orthorhombic Sn$_{2}$SbTe$_{4}$ (Cmmm, No. 65) was studied in r2SCAN+rVV10, where its field gradient Vzz (Sn) equals -3.54 ×10²¹ V/m², its field gradient's asymmetry (Sn) equals 0.09, its field gradient Vzz (Sb) equals 2.78 ×10²¹ V/m², its field gradient's asymmetry (Sb) equals 0.96, its quadrupole coupling size (Sb) equals 36.5 MHz and its highest NQR line (Sb) equals 9.73 MHz.

Within r²SCAN, monoclinic Ga$_{2}$AuPd (C2/m, No. 12) is found to have a field gradient Vzz (Pd) of -9.10 ×10²¹ V/m², a field gradient's asymmetry (Pd) of 0.60, a quadrupole coupling size (Pd) of 145 MHz, a highest NQR line (Pd) of 41.1 MHz, a field gradient Vzz (Ga) of -5.25 ×10²¹ V/m² and a field gradient's asymmetry (Ga) of 0.10.

La2YCoSn (P4/mmm) was studied in r²SCAN, where its field gradient Vzz (Co) equals -12.0 ×10²¹ V/m², its field gradient's asymmetry (Co) equals 0.00, its quadrupole coupling size (Co) equals 122 MHz, its highest NQR line (Co) equals 26.1 MHz, its field gradient Vzz (Sn) equals 0.96 ×10²¹ V/m² and its field gradient's asymmetry (Sn) equals 0.00.

Within r²SCAN, Ti6CSb2 (I4/mmm) is found to have a field gradient Vzz (C) of 0.16 ×10²¹ V/m², a field gradient's asymmetry (C) of 0.90, a field gradient Vzz (Sb) of -3.46 ×10²¹ V/m², a field gradient's asymmetry (Sb) of 0.54, a quadrupole coupling size (Sb) of 45.4 MHz and a highest NQR line (Sb) of 13.0 MHz.